DFT results

Task: estimate the PBEsol on HSE06 geometries result for an As-for-N substitution paired with a Ca-for-Ga substitution in wurtzite GaN (space group P6$_3$mc, No. 186) (charge 0, spin 1/2, about C3v symmetry, nucleus: Ga with 4 N at 1.92 to 2.02 Å, 5.06 Å from the atom with the most spin, mean of 3 alike) (remark: the isotropic part lacks core polarization).
Answer: A$_{iso}$(⁶⁹Ga) -5.96 MHz and anisotropic part (A∥ − a$_{iso}$)/2 of the ⁶⁹Ga hyperfine interaction 1.64 MHz